Simulation summary

* I transfer from adsorbed SiI2CH3 to the Mo/Si-terminated tetragonal MoSi2(110) surface to give SiICH3* and I*: rev-vdW-DF2 (remark: further bonds break past the saddle) Si-I separation at the saddle point for the dissociating bond 3.78 angstrom, modulus of the imaginary harmonic frequency of the transition structure on a rigid slab 46 cm^-1, Bader charge on the adsorbate in the transition state (net) -0.49 e, change in forward activation energy on including zero-point energy -0.01 eV